Computed values

[r2SCAN] tetragonal WOs2Ni (space group P4/mmm, tetragonal): N(E) within ~0.2 eV of EF = 0.421 states/eV per atom, mean carrier speed at the Fermi energy = 6.111 10⁵ m/s, polycrystalline shear modulus in the Voigt-Reuss-Hill approximation = 183.3 GPa, polycrystalline Young's modulus (Hill) = 466.1 GPa, C11 = 541.5 GPa, C12 = 200.9 GPa
[PBEsol] KHgS (space group C2/m) (remark: doubtful): static dielectric constant κ = 15.9
[mBJ] Mg3SnSi2O8 (space group C2/m), +2% biaxial strain in the (100) plane, other dimensions held: calculated band gap = 3.29 eV
[r2SCAN] triclinic Mg2CuInSe4 (space group P1, triclinic), Cm-ordered, unlike-pair fraction 54% (remark: doubtful: the gap is so narrow that the bands may be crossed or inverted): calculated band gap = 0.09 eV
[TASK] monoclinic C20H14S2 (space group P2_1/c, monoclinic), under 2 GPa: average electron effective mass = 2.35 m_e
[r2SCAN+rVV10] trigonal TaTi2SiC4 (space group P3m1, trigonal): volume = 12.6 Å3/atom
[PBEsol] orthorhombic HfTaNbWSi2 (space group Amm2, orthorhombic): N(E) within ~0.4 eV of EF = 0.634 states/eV per atom, ΔE vs. Cm order = 0.292 meV atom⁻¹
[r2SCAN] AgCa2AlTe4 (space group I-42m): orientationally averaged effective hole mass (harmonic average) = 2.184 m_e, polycrystalline shear modulus in the Voigt-Reuss-Hill approximation = 4.09 GPa, polycrystalline Young's modulus (Hill) = 11.79 GPa, C11 = 36.39 GPa, C12 = 30.21 GPa
[WC] L12-ordered CoPt3, uniaxial strain ε = -1% along [001]: N(E) within ~0.2 eV of EF = 1.373 states/eV per atom, mean carrier speed at the Fermi energy = 3.346 10⁵ m/s, spin polarization P close to the Fermi level = -39.57 %, maximum site-projected spin moment = 1.868 Bohr magnetons, magnetocrystalline anisotropy energy E_MCA (positive favors an easy axis) = -0.056 meV atom⁻¹, magnetocrystalline anisotropy energy per unit volume (positive values favor an easy axis) = -0.638 MJ/m³ [measured: CoPt3 (phase not stated): magnetic anisotropy constant 0.38 MJ/m³ (uniaxial perpendicular Ku, polycrystalline MBE film grown on silica at 300 C); unstrained CoPt3 (Cu3Au type, Pm-3m): ordered moment 1.64 μB (for Co, atomically ordered)]
[PET-OMat-S (machine-learned potential)] monoclinic HFeOSe (space group Pm, monoclinic), (010) biaxial strain, ε∥ = -3%, ε⊥ = 0 (remark: doubtful: it relaxed to a cell whose proportions differ from the given one's by over 8%): E_strain = 4.752 meV atom⁻¹, average in-plane stress (tensile positive) = -1.836 GPa
[PBEsol] monoclinic YMn3Zn9 (space group C2/m, monoclinic) (remark: not the ground state): magnetic moment = 0.63 μB per atom
[TASK] orthorhombic Pd2PtAuZn (space group Cmcm, orthorhombic): N(E) within ~0.2 eV of EF = 0.511 states/eV per atom